Computed values

With B2GP-PLYP-D3(BJ)//ωB97X-D3(BJ), we obtain for the Cl-loss channel forming TeCl⁻ in DEA to gaseous TeCl2 (remark: not checked against measurements) an Eth (thermochemical, 0 K) of 0.20 eV.
Calculations on the band of the antisymmetric C-H stretch of CH3 bonded to N (the higher in wavenumber of 2 such; one mode per cell) at the reacting site after the step Si-H* + Hf(NEtMe)4 → Si-Hf(NEtMe)3* + HNEtMe on Si(100)-(2×1), with one H on each dimer atom (1.2 nm² cell) with DFT (PBEsol) (remark: the product may have lower forms) yield a ⟨d⟩ of the stretching bonds of 1.104 Å.
With r2SCAN with semicore states, we obtain for an O atom (bonded to 4 Zn at 1.94 to 2.13 Å) in amorphous oxide of Ga and Zn in the atomic ratio 1:2 (defect-free quenched configuration #1) (remark: such values missed their lab check; a learned potential made the glass) a C_Q (e²qQ/h) of ¹⁷O of 3.80 MHz.
Calculations on the elementary step CH3CH(CH3)NCCHNC(C)CH3* → CH3CH(CH3)NCCHN* + CH3CC* on CoAl(110) with mixed Al/Co termination with RPBE//rev-vdW-DF2 (remark: not checked against measurements) yield a reaction energy for separately adsorbed reactants and products of -0.12 eV.
With binary-encounter-Bethe (BEB) theory on Hartree-Fock orbitals with an ωB97M-V threshold, we obtain for gaseous FeS2 (name: iron disulfide) (remark: not checked against measurements; its ionization threshold is unsure; Hartree-Fock's electronic state may differ from DFT's; a ground state's spin is unsure; spin-contaminated) an electron-impact total ionization cross section (TICS) at 70 eV of 10.3 Å², an electron-impact total ionization cross section (TICS) at 100 eV of 9.70 Å², an electron-impact total ionization cross section (TICS) at 200 eV of 7.55 Å², an electron-impact total ionization cross section (TICS) at 500 eV of 4.46 Å² and an electron-impact total ionization cross section (TICS) at 1000 eV of 2.73 Å².
With r2SCAN-D4//ωB97X-D3(BJ), we obtain for the gas-phase dipolar dissociation e⁻ + BCl3(PH3) → BCl3⁻ + PH3⁺ + e⁻ (remark: not checked against measurements) an Eth (thermochemical, 0 K) of 9.26 eV.
With r2SCAN on r2SCAN+rVV10 geometries, we obtain for the reaction P=O + NH3 → P(NH2)-OH of one molecule with one P=O bond in borophosphosilicate glass with three B and two P to 14 Si (modelled as Si28B6P4O75) (lowest found in a search over such bonds) (remark: barely checked against measurements; the glass is a bond-switching model; probably about 0.2 eV too low, to judge by coupled cluster on molecules) a transition-state energy relative to the gas-phase molecule and pristine glass of 1.18 eV.
Calculations on the gas-phase dissociative ionization e⁻ + MoCp2Me2 → MoCp2Me⁺ + CH3 + 2 e⁻ with r2SCAN-D4//ωB97X-D3(BJ) (remark: not checked against measurements; a ground state's spin is unsure) yield an Eth (thermochemical, 0 K) of 7.46 eV.
Calculations on an In atom (with a share of the trapped electrons; neighbours O at 2.17, 2.22, 2.35 and 2.37 Å; nearest metal Ga at 2.65 Å; 4.55 Å from the defect) at interstitial H (charge -1; as a hydroxyl; nearest metals Ga at 2.3 Å, Zn at 2.3 Å, In at 2.6 Å, Ga at 2.8 Å and Ga at 3.0 Å) in amorphous multicomponent oxide with In, Ga and Zn cations in a mole ratio of 1:2:1 with HSE06 on r2SCAN geometries (remark: such values missed their lab check, which had only other elements; a learned potential made the glass; it may ionize in a larger cell; metals trap two of the electrons, and in HSE06 such forms are almost never as stable as charge +1) yield an indium-115 quadrupolar coupling C_Q of -400 MHz and an asymmetry parameter η of the electric field gradient tensor of 0.26.
Calculations on a free-standing (111) slab of monoclinic (P21/c) Hf0.5Zr0.5O2 with 5 cation layers (Hf/Zr in alternate layers, double-sided adsorption, 3 NH3 per side, cell area 49 Å²) with r2SCAN+rVV10 (remark: not checked against measurements) yield a surface stress fxx (x along the 7.29 Å cell edge, tensile > 0) of 2.72 N/m, a surface stress perpendicular to the 7.29 Å cell edge (tensile positive) of -0.04 N/m and an absolute off-diagonal component of the surface stress tensor, with one axis along the 7.29 Å cell edge of 0.44 N/m.
With RPBE//r2SCAN+rVV10, we obtain for the reaction Sc(HCOO)2* + F* → Sc vacancy + ScF(HCOO)2(g) at a top Sc atom (originally bonded to 5 F) on ScF3(100) at its fivefold site (1.62 nm² cell) (remark: not checked against measurements; a state may be metastable; the vacancy's form may be peculiar to r2SCAN+rVV10) an energy required for desorption of the etch product of 4.21 eV.
With DD-RSH-CAM, we obtain for a cobalt-on-silicon substitution in ordered Ge0.25Si0.75 (space group P-4m2) (ordered alloy, 4-fold Si-coordinated 1c site, mean host bond length 2.36 Å) a d_min(Co–Si), q = -2 of 2.39 Å and a magnitude of the Co displacement from its lattice site for defect charge -2 of 0.00 Å.
With vdW-DF2, we obtain for H2O adsorbed on bare Ru(0001) (coverage 0.99 per nm², intact) a shortest O(adsorbate)-Ru(surface) bond length of 2.40 Å.
Calculations on the reaction Si2H6* → 2 SiH3* on Si-terminated tetragonal MoSi2(112) precovered with 7.3 O per nm² (cell cross-section 1.24 nm^2) with optB88-vdW//rev-vdW-DF2 (remark: the same calculation in rev-vdW-DF2 missed its lab check on clean surfaces' barriers; the surface itself rearranges; the layer rearranges into a lower form than its reference; the layer has a lower arrangement that the search missed; counts from the reactant's rearranged layer; may include a further rebuilding of the surface; DFT didn't follow the whole path) yield an Ea from the adsorbed reactant of 0.55 eV and a reverse activation barrier from the separately adsorbed products of 2.21 eV.
With scalar-relativistic r2SCAN, we obtain for the isolated neutral Fe–Ba diatomic system (sign convention: + for a positive Ba end, state: lowest found) a dipole moment function μ(R) at R = 0.7 Å of -1.48 D, a dipole moment function μ(R) at R = 0.8 Å of 1.07 D, a dipole moment function μ(R) at R = 0.9 Å of 2.37 D, a dipole moment function μ(R) at R = 1 Å of 1.54 D, a dipole moment function μ(R) at R = 1.1 Å of 0.36 D and a dipole moment function μ(R) at R = 1.2 Å of 0.19 D.
With harmonic transition-state theory on r2SCAN+rVV10//rev-vdW-DF2, we obtain for the reaction MoH(Cp)* → Mo(Cp)* + H* on Mo(111) (remark: the same calculation in rev-vdW-DF2 missed its lab check on barriers) a log10 k_fwd (s⁻¹) at 200 °C of 11.7, a log10 k_fwd (s⁻¹) at 300 °C of 12.0, a log10 k_fwd (s⁻¹) at 400 °C of 12.1 and a log₁₀(k_−1/s⁻¹), reverse step, per site with θ = 1 for each reacting adsorbate, T = 300 °C of 10.1.
Calculations on the isolated neutral Y–In diatomic system (lowest electronic state found, relative to the separated-atom limit) with scalar-relativistic Hartree-Fock (remark: not checked against measurements) yield an interaction energy at a separation of 0.3 Å of 11237.2 eV, an interaction energy at a separation of 0.35 Å of 7719.2 eV, an interaction energy at a separation of 0.4 Å of 5366.0 eV, an interaction energy at a separation of 0.45 Å of 3800.8 eV, an interaction energy at a separation of 0.5 Å of 2784.4 eV and an interaction energy at a separation of 0.6 Å of 1606.7 eV.
Calculations on Si-doped monoclinic ZrO2 (P21/c) with 12.5% of the cations substituted and the dopants clustered on neighboring sites (Zr28Si4O64 periodic cell, no epitaxial constraint, relaxed lattice) with r2SCAN+rVV10 (remark: not checked against measurements; the monoclinic phase is strongly distorted) yield a mean optical dielectric constant of 4.65.
With r2SCAN-D4//ωB97X-D3(BJ), we obtain for dissociative electron capture by ZrF(NH2) in the gas phase giving ZrF + NH2⁻ (remark: not checked against measurements; a ground state's spin is unsure) an Eth (thermochemical, 0 K) of 3.78 eV.
With DFT (r2SCAN), we obtain for the 180° ferroelectric domain wall parallel to (010) in the polar orthorhombic (Pca2_1) phase of ZrO2 (with the tetragonal pattern reversed and the polar layers in register, which is locally Pbca, strained across the polar axis by 0% along a and -3% along b) (remark: not checked against measurements) a change in polarization across the wall, with oxygen crossing the cation plane of 129.9 μC cm⁻².
With r2SCAN+rVV10, we obtain for a free-standing (100) slab of monoclinic (P21/c) HfO2 with 6 cation layers (27 Å² surface cell, 1 NH3 added to each of the top and bottom faces) (remark: not checked against measurements; sensitive to the arrangement of H; the k-mesh can miss a band edge) an ionisation energy I (mean of top and bottom faces) of 5.45 eV, an EA (average of both surfaces) of 1.29 eV and a calculated E_gap (counting any surface states) of 4.15 eV.
Calculations on the vacancy-nitrogen pair (v_{O}–N_{O}) in monoclinic Ga2O3 (spin-1/2 complex with charge 0 and roughly Cs symmetry, on one O site with 3 bonds to Ga averaging 1.91 Å and another with 4 averaging 2.01 Å) with hybrid DFT (HSE06) (remark: this charge is never the stable one) yield a total net spin on gallium atoms of 0.65 electrons, a total net spin on nitrogen atoms of 0.03 electrons and a total net spin on oxygen atoms of 0.33 electrons.
With DFT (PBEsol), we obtain for Si-substituted anatase TiO2 (1 Si on Ti sites per 8 formula units) ((001) film, 0% epitaxial strain, P-42m structure) (remark: not checked against measurements) a lowest zone-center optical phonon frequency of the 24-atom cell without LO-TO splitting of 70 cm-1 and a frequency of the highest zone-center optical mode (24 atoms per cell, no LO/TO splitting) of 827 cm-1.
Calculations on an O atom (bonded to 1 In and 4 Zn; 2.58 Å from the defect) at an O vacancy holding one H (charge -1; as H on metal; the missing O was bonded to 2 In and 2 Zn; nearest metals Zn at 1.8 Å, In at 2.0 Å, In at 2.3 Å, Zn at 2.4 Å and Zn at 3.3 Å) in amorphous In-Zn oxide (In:Zn = 1:3) with DFT (r2SCAN) (remark: such values missed their lab check; a learned potential made the glass; it may ionize in a larger cell; metals trap two of the electrons, and in HSE06 such forms are almost never as stable as charge +1) yield a C_Q (e²qQ/h) of ¹⁷O of -1.88 MHz and an asymmetry parameter η of the electric field gradient tensor of 0.69.